Calculated properties

According to rev-vdW-DF2//r²SCAN+rVV10, the reaction MoOCl4 → MoOCl3* + Cl* on amorphous HfO2 with 6.7 OH per nm² (1.19 nm² cell) (remark: not checked against measurements; one patch of a glass that a learned potential made; other bonds change too) has a reaction energy with the products still adsorbed and the surface annealed, referenced to the separated reactants of -2.01 eV.